Simulation summary

| formula | space group | functional | remark | formation energy [eV per atom] |
|---|---|---|---|---|
| rhombohedral IrKS₂ | R3̄m | mBEEF | doubtful: it includes the strain energy of another functional's geometry | -0.73 |
| monoclinic Ir₂VTe₄Se₂ | Cm | N12 | doubtful: it includes the strain energy of another functional's geometry | -0.25 |
| tetragonal Pd₃TiSr₂As₄ | P4̄m2 | WC | doubtful: it includes the strain energy of another functional's geometry | -0.89 |
| cubic V₁₂AsP₃ | Fm3̄ | r2SCAN meta-GGA | - | -0.66 |
| orthorhombic LiRbCl₂ | Cmcm | DFT (PBEsol) | - | -1.94 |
| La2Cu3Al | P63/mmc | vdW-DF2 | doubtful: it includes the strain energy of another functional's geometry | -0.24 |
| tetragonal GaAg₃Pd₄ | I4/mmm | MACE-MPA-0 (machine-learned potential) | - | -0.24 |
| monoclinic InAl₂YN₄ | P2/m | r2SCAN meta-GGA | - | -1.05 |
| tetragonal Ga₂PdIrLa | P4/nmm | PET-OMAD-S (machine-learned potential) | doubtful: it relaxed to a cell whose proportions differ from the given one's by over 8% | -0.77 |
| Nb2RhCo2 | P4/mbm | DFT (PBEsol) | - | -0.28 |
| trigonal ZnCdBa₂O₂S₂ | P3m1 | r²SCAN+rVV10 | - | -1.99 |
| monoclinic Ti₂NbSe₆ | C2/m | r²SCAN+rVV10 | - | -1.18 |
| PdAu2In3Sn | P-1 | r2SCAN meta-GGA | doubtful: it includes the strain energy of another functional's geometry | -0.29 |
| orthorhombic Mo₂WGe₄Si₂ | Fmm2 | N12 | doubtful: it includes the strain energy of another functional's geometry | -0.43 |
| tetragonal AuLaN | P4/nmm | r2SCAN meta-GGA | - | -1.06 |
| Zr2Ta2WC5 | C2/m | r²SCAN+SOC | doubtful: it includes the strain energy of another functional's geometry | -0.69 |